First-principles data

compound & space group & method & r2SCANh band gap [eV] & ΔE_g (smallest vertical gap minus band gap, r²SCANh) [eV] \\
\hline
Ba2CoGe2O7 & C2/c & r²SCANh & 3.05 & 0.03 \\
SrCu2O3 & Cmmm, #65 & r²SCANh & 2.29 & 0.48 \\
Mo2O3 & R-3c, #167 & r²SCANh & 2.64 & 0.07 \\
CsVI3 & P6_3/mmc, #194 & r²SCANh & 3.36 & 0.02 \\